r2SCAN meta-GGA predicts that barium bismuth aluminum oxide (Ba7Bi4Al4O7) [P-31c, trigonal] has a mean atomic volume of 28.2 Å³ per atom.

r2SCAN meta-GGA predicts that shandite Co3InSnS2 has a mean atomic volume of 15.4 Å³ per atom.

r²SCAN+rVV10 gives rubidium sodium indium fluoride (RbNaIn2F6) [Pc, monoclinic] a formation energy from the elements of -2.76 eV/atom.

r2SCAN meta-GGA gives the (10-11) facet of intermetallic LuHf2Re6 [R-3m, rhombohedral] a surface energy of 2.90 J m⁻².